Simulation summary

O(ads) on bare RuO2(110), atomic adsorption, adsorbate density 0.85 nm^-2 by r²SCAN+rVV10 (remark: this method missed its lab check; may include a change of the slab's magnetic state; the slab's magnetism is unchecked; the slab's magnetism is probably much exaggerated) -> adsorption energy, negative when adsorption is favourable -3.88 eV, energy of adsorption from half an isolated O2 molecule -1.05 eV